Formula; System; Theory; Remark; Result
V_O near the interfaces of a HfO2/SiO2 bilayer on Si(001); 0.2 Å into the Si from interface 4, the lower (001) face of Si against SiO2, at a site bonded to 2 Si; DFT (r2SCAN); "one site in one model; one charge is only metastable; the same calculation in HSE06 missed its lab check"; "transition level above valence band of Si (0/-1) 2.30 eV; transition level above valence band of Si (0/-2) 1.68 eV; transition level above valence band of Si (-1/-2) 1.05 eV"
interstitial H near the interface of SiO2 on Si(001) under 1.5% biaxial tension; 8.2 Å into the Si from interface 1, bonded to 2 Si at charge +1, bonded to 1 Si at charge -1; DFT (r2SCAN); "one site in one model; one charge is only metastable; the same calculation in HSE06 missed its lab check"; transition level above valence band of Si (0/-1) 0.52 eV
H_i close to the Si(001)–Si3N4 boundary; 1.5 Å into the amorphous Si3N4 from interface 1, bonded to 1 N at charge +1, bonded to 1 Si at charge -1; DFT (r2SCAN); "one site in one model; the same calculation in HSE06 missed its lab check"; transition level above valence band of Si (+1/-1) 0.70 eV